Compound	Space group	Case	Theory	Remark	Result
amorphous In-Ga mixed oxide with a molar In-to-Ga ratio of 3:1	-	In atom (bonded to 5 O and 1 H; to 6 O without the defect; 1.95 Å from the defect) at an O vacancy holding two H (charge 0; as two H on metals; the missing O was bonded to 3 In and 1 Ga; nearest metals Ga at 2.1 Å, In at 2.2 Å, In at 2.2 Å, In at 2.3 Å and In at 3.6 Å)	HSE06 on r2SCAN geometries	such values missed their lab check, which had only other elements; a learned potential made the glass	indium-115 quadrupolar coupling C_Q 96 MHz
monoclinic HfO2	P21/c	W on Hf's site next to a vacancy of O, on the O site with 4 Hf neighbours at a mean 2.20 Å, net spin 2 μB at charge +2 and 1 μB at charge +1, in a metastable form at charge +2	HISS	such values missed their lab check	structural relaxation energy of the q = +2 state from the atomic positions of the q = +1 state 1.16 eV; electron–phonon coupling strength (Huang–Rhys factor) in charge state +2, from the geometry of charge state +1 43; ħΩ (charge +2, +2/+1 configuration coordinate) 22 meV; structural relaxation energy of the q = +1 state from the atomic positions of the q = +2 state 1.19 eV; electron–phonon coupling strength (Huang–Rhys factor) in charge state +1, from the geometry of charge state +2 40; ħΩ (charge +1, +2/+1 configuration coordinate) 25 meV
aqueous cleavage of the Si-O bond of Si-OH at a corner of the cage Si4O6, whose other corners bear H (a cluster model of SiO2) by water (helped by H3PO4)	-	3 further explicit waters, etchant at 1 mol/L, associative path	PBE0-D3(BJ)/SMD//B3LYP-D4	this method missed its lab check	complexation free energy at 25 °C (reactant complex minus separated reactants) 8.1 kJ/mol; ΔG of TS1 for Si-O bond formation at 25 °C with respect to the separate reactants 47.9 kJ/mol; relative Gibbs energy of intermediate 1 (adduct, 25 °C, separated reactants = 0) 34.7 kJ/mol; Gibbs energy ΔG at 25 °C of the third intermediate (an adduct) referenced to infinitely separated reactants 34.9 kJ/mol; relative Gibbs energy of TS4 (Si-O bond breaking, 25 °C, separated reactants set to zero) 47.6 kJ/mol; free energy of the product complex with respect to the isolated reactants at 25 °C 11.6 kJ/mol
reaction AlH(N(CH3)3)* → Al(N(CH3)3)* + H* on Al/Cu-terminated θ-CuAl2(101)	-	-	r2SCAN+rVV10//rev-vdW-DF2	this method puts whole depositions too far uphill	reaction energy with each species adsorbed separately -0.35 eV
bare bixbyite In2O3(111)	-	surface O atom (bonded to H and 3 In; 0.1 Å above the adsorbate-free surface's top heavy atom) beside reacted HCl (split into Cl (on In) and H (on O)), coverage 0.56 per nm²	r2SCAN ΔSCF on r2SCAN+rVV10 geometries	its lab check passed, but had no case like this; other products may be lower	O 1s binding energy (referenced to the vacuum level of the adsorbate-free surface, calibrated to one measured line) 537.08 eV; binding energy offset of the oxygen 1s photoemission peak from the substrate's own peak 2.14 eV; O 1s XPS shift due to initial-state effects, measured from the substrate's own peak 0.97 eV; final-state component of the O 1s CLS (referenced to the substrate line) 1.17 eV
Mn substituting for Ti at the coincidence interface of C54 TiSi2(001) with two sheets of graphene	-	one solute atom per 0.59 nm², matched at 1:4 surface cells, rotated by 0.1°, graphene strained by -2.8% and -3.4%, with a the shortest axis and c the longest	r2SCAN+rVV10	the same calculation in r2SCAN missed its lab check; an idealized interface, with no sites tried inside the graphene; the fracture surfaces are metastable	Rice-Wang ΔW_sep per solute, solute retained on the cleaved TiSi2 surface (< 0 embrittling) -0.41 eV; ΔW_sep/A, solute on the TiSi2 fracture surface -0.11 J/m^2
4H-SiC	P63mc	Pt on Si's site, 4H polytype, hexagonal (h) Si site, charge +2	r2SCAN + T-matrix	not checked against measurements; the defect's scattering is probably a little low; a charged defect's resonance can depend on the cell's size	frequency of the lowest phonon-scattering resonance, sharp or broad, determined from scattering phase shifts 3.3 THz
6-atom Nb cluster on a free-standing MoS2 monolayer with 1/16 of the top-layer S atoms removed	-	lowest form found, unreacted with the surface	DFT-PBEsol	the same calculation in r2SCAN+rVV10 missed its lab check; rests on an intact structure that is metastable against reacting with the surface	energy per atom relative to the bulk metal 1.74 eV
gaseous Cu(NEtMe)	-	name: (ethylmethylamido)copper	binary-encounter-Bethe (BEB) theory on G0W0 levels//ωB97X-D3(BJ)	not checked against measurements	⟨σ_ion v⟩ for Maxwellian electrons at kT_e = 2 eV 8.6e-16 m³/s; ⟨σ_ion v⟩ for Maxwellian electrons at kT_e = 3 eV 4.9e-15 m³/s; ⟨σ_ion v⟩ for Maxwellian electrons at kT_e = 5 eV 2.5e-14 m³/s; ⟨σ_ion v⟩ for Maxwellian electrons at kT_e = 10 eV 1.2e-13 m³/s
bare WC(0001), ending in W	-	ordered monolayer of the amine C10H6F17N (R-NH2 → RNH2*, R = 1H,1H,2H,2H-perfluorodecyl), 2.73 molecules per nm², 1 per cell	rev-vdW-DF2	not checked against measurements	monolayer formation energy per molecule from the uncoated substrate and the vapor (negative values favorable) -1.89 eV; reaction energy per unit area relative to the uncoated surface and gas-phase molecules (negative = favorable) -5.2 eV/nm²; substrate work function before coating 5.11 eV
magnesium (Mg)	P63/mmc, no. 194	mode I cleavage on (11-20), cut between atomic planes 1.59 Å apart	DFT-r2SCAN	-	unrelaxed separation energy at an opening displacement of 0.15 Å 0.027 J/m^2; unrelaxed separation energy at an opening displacement of 0.3 Å 0.098 J/m^2; unrelaxed separation energy at an opening displacement of 0.45 Å 0.198 J/m^2; unrelaxed separation energy at an opening displacement of 0.6 Å 0.316 J/m^2; unrelaxed separation energy at an opening displacement of 0.8 Å 0.485 J/m^2; unrelaxed separation energy at an opening displacement of 1.05 Å 0.692 J/m^2
a 6-atom Ru cluster on α-cristobalite SiO2(101) with 4.9 NH2 per nm²	-	lowest form found, unreacted with the surface	DFT-PBEsol	the same calculation in r2SCAN+rVV10 missed its lab check; may include a change of the surface itself; an atom lies within the surface; includes the cost of raising sunken adatoms to the surface; includes a change of depth between the clusters; a cluster reacted with the surface in this method; the flat form may be barely stable, or a saddle; the surface is metastable, as it has a lower form; the flat form isn't level	detachment energy of one atom to an isolated adatom 1.99 eV
bare (0001)-oriented ruthenium surface	-	C atom (bonded to H, 2 C and Ru; one of 3 alike) of intact adsorbed (2,4-dimethylpentadienyl)(ethylcyclopentadienyl)ruthenium, coverage 0.99 per nm²	r2SCAN ΔSCF on r2SCAN+rVV10 geometries	not checked against measurements; partly dissociated, with a bond stretched by over 18%	core-level C 1s binding-energy shift (relative to C bonded to H, 2 C and Ru in gaseous Ru(EtCp)(dmpd), a mean over 3 such atoms, after adding the adsorbate-free surface's work function) -0.22 eV; initial-state part of the C 1s shift (relative to C bonded to H, 2 C and Ru in gaseous Ru(EtCp)(dmpd), a mean over 3 such atoms, after adding the adsorbate-free surface's work function) 1.80 eV; final-state (screening) part of the C 1s shift (relative to C bonded to H, 2 C and Ru in gaseous Ru(EtCp)(dmpd), a mean over 3 such atoms, after adding the adsorbate-free surface's work function) -2.02 eV
amorphous InGaZnO4 surface carrying 6.9 × 10¹⁴ OH/cm²	-	band of the bend of OH bonded to two Zn (one mode per cell) at the reacting site before the step O-H* + HfCl4 → O-HfCl3* + HCl, 1.2 nm² cell	DFT-PBEsol	such values missed their lab check in r2SCAN+rVV10; one small patch, and a learned potential made the glass	ν̃_harm 762 cm-1
H2* + Cl* → HCl* + H* on HfN (100), mixed Hf–N terminated surface	-	-	harmonic transition-state theory on RPBE//rev-vdW-DF2	freeing the products takes more than this barrier; the path's real top is probably higher; probably too high; only an estimate, as no saddle converged; a reactant or product has no intact minimum	common logarithm of the rate constant of the forward reaction in s⁻¹ per site, at 200 °C and unit coverages -7.1; common logarithm of the rate constant of the forward reaction in s⁻¹ per site, at 300 °C and unit coverages -3.7; common logarithm of the rate constant of the forward reaction in s⁻¹ per site, at 400 °C and unit coverages -1.2
(0001)-oriented AlN with three-quarters of a monolayer of fluorine atoms, referenced to the topmost aluminum layer	-	C atom (bonded to 2 H, C and S) of intact adsorbed EtSH, coverage 1.00 per nm²	r2SCAN+rVV10	the slab has an unscreened polarization field; a bond of the surface opens	d_C-H 1.09 Å; C–C bond length 1.52 Å; d_C-S 1.84 Å; vertical offset Δz from the highest non-H atom of the pre-adsorption surface 1.4 Å
an O vacancy with added N near the interface of amorphous La2O3 on amorphous SiO2	-	0.5 Å into the amorphous La2O3 from interface 1	HISS	one site in one model; includes a wider rearrangement of the stack; the same calculation in HSE06 missed its lab check	E_t − E_v (+2/+1), a-La2O3 2.18 eV
amorphous multicomponent oxide with In, Ga and Zn cations in a mole ratio of 4:1:1	-	In atom (with a share of the trapped electrons; neighbours O at 2.14, 2.18, 2.19, 2.19 and 2.38 Å; nearest metal In at 2.79 Å; 2.05 Å from the defect) at an O vacancy (charge 0; the missing O was bonded to 4 In; nearest metals In at 2.0 Å, In at 2.1 Å, In at 2.5 Å, In at 2.7 Å and Ga at 3.4 Å)	r2SCAN ΔSCF	not checked against measurements; a learned potential made the glass	core-electron binding energy shift ΔCEBE of In 3d from the In mean in the defect-free film -0.21 eV
gaseous TeO2F2	-	name: difluorodioxotellurium	G0W0@ωB97X-D3(BJ)//ωB97X-D3(BJ)	-	ionisation energy of occupied level 1, counted from the highest, degenerate levels grouped 12.9 eV
gaseous Ta(OH)4	-	name: tetrahydroxotantalum	binary-encounter-Bethe (BEB) theory on G0W0 levels//ωB97X-D3(BJ)	not checked against measurements	maximum total electron ionization cross section σ_max 13.6 Å²; E(σ_max) for electron-impact ionization 86 eV
Co(CO)4(ads) on (Al,Co)-terminated CoAl(110) with H preadsorbed at 4.4 nm⁻²	-	0.91 nm² cell	r2SCAN+rVV10//rev-vdW-DF2	the same calculation in rev-vdW-DF2 missed its lab check on clean surfaces; it may split as it lands; the slab's lower magnetic state isn't used	binding energy to the surface (negative if bound) -3.92 eV
vapor-phase conversion of AlF3 and GeH4 into AlHF2 and GeH3F by exchange of ligands	-	-	collision-limit rate theory on ωB97M-V//ωB97X-D3(BJ)	not checked against measurements; no saddle was found, and the real rate may be far lower	log10 of an upper bound on the high-pressure-limit rate coefficient in cm³ molecule⁻¹ s⁻¹ at 100 °C -23.5; log10 of an upper bound on the high-pressure-limit rate coefficient in cm³ molecule⁻¹ s⁻¹ at 200 °C -20.3; log10 of an upper bound on the high-pressure-limit rate coefficient in cm³ molecule⁻¹ s⁻¹ at 300 °C -18.1; log10 of an upper bound on the high-pressure-limit rate coefficient in cm³ molecule⁻¹ s⁻¹ at 400 °C -16.6
AlI2–I bond-breaking step AlI3* → AlI2* + I* on Al-terminated Al3Ti(110) with 8.6 CH3 nm⁻² preadsorbed	-	1.4 nm² cell	harmonic transition-state theory on r2SCAN+rVV10//rev-vdW-DF2	the same calculation in rev-vdW-DF2 missed its lab check on clean surfaces' barriers; the layer has a lower arrangement that the search missed; the layer is metastable; only an estimate, as no saddle converged; may be too fast, as any rise to the separated fragments isn't counted	log₁₀ of the forward rate constant k_f (s⁻¹) at 200 °C -19.5; log₁₀ of the forward rate constant k_f (s⁻¹) at 300 °C -13.9; log₁₀ of the forward rate constant k_f (s⁻¹) at 400 °C -10.0; log10 of the reactive uptake coefficient at 300 °C, excluding site blocking by the layer -23.4
amorphous multicomponent oxide with In, Ga and Zn cations in a mole ratio of 2:2:1	-	In atom (bonded to 6 O; to 5 O without the defect; 2.98 Å from the defect) at interstitial H (charge +1; as a hydroxyl; nearest metals In at 2.7 Å, Zn at 2.9 Å, In at 3.0 Å, Zn at 3.0 Å and In at 3.0 Å)	DFT-r2SCAN	such values missed their lab check, which had only other elements; a learned potential made the glass; includes a lasting rearrangement of the glass	indium-115 quadrupolar coupling C_Q -185 MHz; η_Q 0.13